Sb4Se3Te3, tin-for-antimony substitution (site 1 of 4) in a sheet, doped with 12.5% tin
functional: r2SCAN
vertical distance between the top and bottom atoms: 7.149 Å
mean dopant-site bond length (CN = 6): 2.926 Å
change in the in-plane area per atom: 0.078 %